{"compound": "La₂SiO₅ (lanthanum monosilicate)", "space_group": "P2₁/c", "system": "Ti(La) (8-fold site), 1 out of 8", "method": "DFT (PBEsol)", "remark": "doubtful: two programs disagree under PBEsol", "maximum local spin moment [μB]": 0.621}
{"compound": "AgPd₇", "space_group": "Fm3̄m", "system": "Ag(Pd)⁰ (next to 12 Pd), supercell size: 32 atoms", "method": "r2SCAN meta-GGA", "mean density of states in a window of roughly ±0.4 eV centred on EF [states/eV per atom]": 1.265}
{"compound": "Y2Rh3GaGe4", "space_group": "P-4m2", "system": "neutral Ga-on-Rh antisite (4-fold site), 30-atom cell", "method": "HSE06 hybrid DFT", "mean density of states in a window of roughly ±0.4 eV centred on EF [states/eV per atom]": 0.321}
{"compound": "ClNb₂S₆Se₅Sn₄", "space_group": "Cm", "system": "near configuration", "method": "PET-MAD-S 1.6 (machine-learned potential)", "remark": "doubtful: it includes the strain energy of another functional's geometry", "pair association energy (negative favors association) [eV]": 0.099}
{"compound": "CoIr₇", "space_group": "Fm3̄m", "system": "Mn(Co), 1 out of 4", "method": "mTASK", "remark": "doubtful", "total spin moment per cell [μB]": 15.32}
{"compound": "Ta3Nb5P8", "space_group": "Amm2", "system": "Mo substituting for Nb (site 3 of 4), 1 in 10", "method": "DFT (PBEsol)", "calculated energy of the lowest unoccupied state relative to the highest occupied state [eV]": 0.000}
{"compound": "Ti3VMn4", "space_group": "P4/mmm", "system": "neutral V-on-Mn antisite (8-fold site), 32-atom cell, from the pure elements", "method": "DFT (PBEsol)", "remark": "doubtful: the cells may be in different spin or electronic states, so their differences needn't come from the stated change", "E_form [eV]": 1.04}
{"compound": "Mg4Pt2PdAg", "space_group": "R-3m", "method": "PET-OMat-S (machine-learned potential)", "elastic constant C44 [GPa]": 23.13, "Voigt-Reuss-Hill Poisson ratio ν_VRH": 0.385, "polycrystalline longitudinal sound velocity [km/s]": 3.816, "speed of sound (shear waves, polycrystal) [km/s]": 1.649, "θD^el [K]": 217.7}
{"compound": "Ti3CuZn2", "space_group": "P4/mmm", "system": "(110) surface, 7.8 Å film", "method": "HSE03", "workfunction [eV]": 3.93}
{"compound": "AlMn₂Mo", "space_group": "Fm3̄m", "system": "V(Mo)⁰, supercell size: 32 atoms", "method": "r2SCAN meta-GGA", "remark": "doubtful", "average outward breathing displacement of the defect's nearest neighbours [Å]": -0.059, "largest displacement of a host atom [Å]": 0.059}
{"compound": "Co₂FeNi₂Pd₂Pt₃", "space_group": "I4mm", "method": "PET-OMat-S (machine-learned potential)", "E_f [eV atom⁻¹]": -0.07}
{"compound": "Sc3InS", "space_group": "R-3m", "method": "r2SCAN meta-GGA", "mean density of states in a window of roughly ±0.4 eV centred on EF [states/eV per atom]": 0.585}